Simulation summary

Calculations on Ga$_{3}$BiTe$_{2}$ (space group #139) with MACE-MPA-0 (machine-learned potential) yield a ΔE$_{f}$ of -0.15 eV/atom.
With DFT (r2SCAN), we obtain for Pt$_{3}$IrGe$_{4}$ (space group #12) a ΔE$_{f}$ of -0.35 eV/atom.